DFT results

Formula & Space group & Case & Theory & Remark & Result \\
\hline
decomposition of surface-bound PH$_{2}$ to surface-bound PH and hydrogen adatom on Co(0001) & - & - & rev-vdW-DF2 & this method missed its lab check; the saddle is mainly another motion than the bond's breaking & activation barrier from the adsorbed reactant 0.15 eV \\
Si(100)-(2×1), with one H on each dimer atom & - & reaction Si-H* + HfCl4 → Si-Cl* + HfHCl3 at a full inhibitor layer of butylphosphonic acid (bound by BuPO3H2 + H* → PC4H10O3* + H2; 5.1 per nm²), 1.18 nm² cell & optB88-vdW//r²SCAN+rVV10 & not checked against measurements & reaction energy (from the separated reactants to the separated products) 2.42 eV \\
hexagonal CaNi$_{4}$B & P6/mmm & r2SCAN-optimized geometry & PBEsol + Boltzmann transport with a constant mean free path & not checked against measurements & transverse orbital magnetoresistance Δρ/ρ (averaged over three axes, with field times mean free path at 100 T nm) 1.5 %; transverse orbital magnetoresistance Δρ/ρ (averaged over three axes, with field times mean free path at 1000 T nm) 44 %; longitudinal orbital magnetoresistance Δρ/ρ (averaged over three axes, with field times mean free path at 100 T nm) 0.42 %; longitudinal orbital magnetoresistance Δρ/ρ (averaged over three axes, with field times mean free path at 1000 T nm) 8.6 % \\
amorphous SiO$_{2}$ surface with an OH density of 4.1 nm⁻² & - & tetrakis(dimethylamido)hafnium adsorbed on a full inhibitor layer of butyltrihydroxysilane (bound by Si(nBu)(OH)3 + H* → SiC4H11O2* + H2O; 2.8 per nm²), lateral cell area: 1.45 nm² & transition-state theory on ωB97M-V//r²SCAN+rVV10 & not checked against measurements; one patch of a glass that a learned potential made; the slab has a lower form; with estimated vibrations & Arrhenius activation energy of molecular desorption (250 °C) 1.47 eV; log10 of the rate constant of molecular desorption in s⁻¹ (150 °C) 4.8; log10 of the rate constant of molecular desorption in s⁻¹ (250 °C) 8.2; log10 of the rate constant of molecular desorption in s⁻¹ (350 °C) 10.4 \\